Pb8Ge7VF48 in P-1 / Slack's formula on r2SCAN's elastic constants / phonon thermal conductivity at T = 300 K (Slack model) 0.3 W/(m K)
Sr3Sn2O7 in Cmc21 / Slack's formula on r2SCAN's elastic constants / phonon thermal conductivity at T = 300 K (Slack model) 4.8 W/(m K)
Ti3GeO8 in C222 / Slack's formula on r2SCAN's elastic constants / phonon thermal conductivity at T = 300 K (Slack model) 5.8 W/(m K)
Al4SbAs3 in P-43m / Slack's formula on r2SCAN+rVV10's elastic constants / phonon thermal conductivity at T = 300 K (Slack model) 9.0 W/(m K)
ZrLu2O5 in Cmcm / Slack's formula on r2SCAN's elastic constants / phonon thermal conductivity at T = 300 K (Slack model) 3.3 W/(m K)
stannite-type SnCdCu2Te4 / Slack's formula on r2SCAN+rVV10's elastic constants / phonon thermal conductivity at T = 300 K (Slack model) 1.7 W/(m K)
GaBiO4 in Cmmm / Slack's formula on r2SCAN's elastic constants / phonon thermal conductivity at T = 300 K (Slack model) 11.7 W/(m K)
Cu16SrBa7O16 in I-42m / Slack's formula on r2SCAN's elastic constants / phonon thermal conductivity at T = 300 K (Slack model) 0.4 W/(m K)
dilead trioxide (Pb2O3) in P2_1/c / Slack's formula on r2SCAN+rVV10's elastic constants / phonon thermal conductivity at T = 300 K (Slack model) 1.8 W/(m K)
Sn8Fe7CdCu16Se32 in I-42m / Slack's formula on r2SCAN's elastic constants / phonon thermal conductivity at T = 300 K (Slack model) 0.5 W/(m K)
BiAsTeSe2 in R3m / Slack's formula on r2SCAN+rVV10's elastic constants / phonon thermal conductivity at T = 300 K (Slack model) 4.1 W/(m K)
Ba3Sn2 in P43212 / Slack's formula on r2SCAN+rVV10's elastic constants / phonon thermal conductivity at T = 300 K (Slack model) 1.4 W/(m K)
ZrCuNaSe3 in Pnma / Slack's formula on r2SCAN's elastic constants / phonon thermal conductivity at T = 300 K (Slack model) 0.7 W/(m K)
AgSrAsO4 in Cmcm / Slack's formula on r2SCAN's elastic constants / phonon thermal conductivity at T = 300 K (Slack model) 1.0 W/(m K)